{"compound": "AlN(10-10), with one OH on each top Al and one H on each top N", "system": "surface O atom (bonded to Al, and to Si of the adsorbate; level with the adsorbate-free surface's top heavy atom) beside reacted SiCl4 (split into Cl3Si (on O) and Cl (with no bond to the surface)), coverage 1.08 per nm²", "method": "r2SCAN ΔSCF on r2SCAN+rVV10 geometries", "remark": "its lab check passed, but had no case like this; the surface is metastable, as it has a lower form; other products may be lower", "binding energy Eb of the oxygen 1s level with respect to the vacuum level of the surface without adsorbates (calibrated to one measured line) [eV]": 536.10}